{"formula": "elemental silicon", "case": "tellurium-arsenic pair (Te_Si–As_Si), net spin 1 μB at charge +2 and 0 μB at charge +1", "xc": "r2SCAN meta-GGA", "remark": "it has rearranged away from the named sites; the pair isn't bound at some charges; one vibration describes it poorly; one charge would lose its carrier to a band; from an extrapolated curve; such barriers missed their lab check, and real ones can be far lower", "Eb (Marcus), hole capture, q = +1 [eV]": 0.15}
{"formula": "CuAu-I ordered InGaAs2", "sg": "P-4m2", "case": "Fe on Ga's site, net spin 5 μB at charge 0 and 4 μB at charge -1", "xc": "HISS", "remark": "a lower electronic state was found; a real capture probably passes through an excited state; such barriers missed their lab check, and real ones can be far lower", "Marcus barrier for electron capture in charge state 0 [eV]": 1.62, "classical hole-capture energy barrier from the crossing of the configuration-coordinate curves, initial charge -1 [eV]": 0.03, "Eb (Marcus), hole capture, q = -1 [eV]": 0.03}
{"formula": "wurtzite GaN", "sg": "P63mc", "case": "S on N's site next to a vacancy of Ga, net spin 3 μB at charge +1 and 2 μB at charge 0, in a metastable form at charge 0", "xc": "r2SCAN meta-GGA", "remark": "the spin is unsure; such barriers missed their lab check, and real ones can be far lower", "Eb (Marcus), hole capture, q = 0 [eV]": 0.03}
{"formula": "bixbyite In2O3", "sg": "Ia-3", "case": "C on O's site, net spin 1 μB at charge +3 and 0 μB at charge +2", "xc": "r2SCAN meta-GGA", "remark": "it has rearranged away from the named sites; a lower state was found; one charge is never the lowest (negative U); the host also self-traps holes; from an extrapolated curve; such barriers missed their lab check, and real ones can be far lower", "Eb (Marcus), hole capture, q = +2 [eV]": 0.00}